Computed values

formula & case & functional & result \\
\hline
wurtzite GaN with 25% Zn and 25% Si on the cation sublattice & stress-free, one quasi-random Ga24Zn12Si12N48 cell & r²SCAN+rVV10 & average AIM (Bader) charge of Ga 1.68 e; average AIM (Bader) charge of Zn 1.13 e; average AIM (Bader) charge of Si 3.14 e; average AIM (Bader) charge of N -1.91 e \\
wurtzite-type GaN with dysprosium substituted on 16.7% of the cation sites & stress-free, one quasi-random Ga40Dy8N48 cell & r²SCAN+rVV10 & average AIM (Bader) charge of Ga 1.64 e; average AIM (Bader) charge of Dy 1.91 e; average AIM (Bader) charge of N -1.68 e \\
cation–anion codoped Pca2₁ ZrO$_2$ (Ga on 6.25% of cation sites, F on 3.12% of anion sites) & stress-free, one quasi-random Zr30Ga2O62F2 cell & r²SCAN+rVV10 & average AIM (Bader) charge of Ga 2.01 e; average AIM (Bader) charge of Zr 2.69 e; average AIM (Bader) charge of O -1.34 e; average AIM (Bader) charge of F -0.80 e \\
layered hexagonal GaN alloyed with Sc (33.3% of the cation sublattice), flat layers imposed & clamped to the wurtzite phase's (0001) plane at +2% biaxial strain, one quasi-random Ga32Sc16N48 cell & r²SCAN+rVV10 & average AIM (Bader) charge of Ga 1.68 e; average AIM (Bader) charge of Sc 1.89 e; average AIM (Bader) charge of N -1.75 e \\